First-principles data

Formula & Symmetry & System & Method & IP [eV] \\
\hline
Ge3Si & P3m1 & (11-20) surface, 8.0 Å slab, dangling bonds saturated with H & r²SCAN & 4.90 \\
AlGaO3 & R-3 & (11-20) surface, 9.9-Å-thick slab & GGA-PBE & 7.05 \\